{"formula": "wurtzite AlN", "sg": "P6_3mc", "case": "Ir substitutional on Al (Ir_Al), in the q = +2 charge state", "xc": "DFT (PBEsol)", "remark": "from a small supercell, whose images affect the defect strongly", "on-site force constant of Ir (softest direction) [eV/Å²]": 15.8, "on-site force constant of Ir (intermediate direction) [eV/Å²]": 33.1, "on-site force constant of Ir (stiffest direction) [eV/Å²]": 33.1}